Computed values

Compound	System	Method	Remark	Shortest B–In distance around B (×3) [Å]	B–In distance (4th nearest In atom) [Å]
indium(III) phosphide (InP)	point defect B_{P}, charge-neutral, N↑ − N↓ = 2	GGA-PBEsol	rough, as its electronic state depends on the k-points	2.29	2.32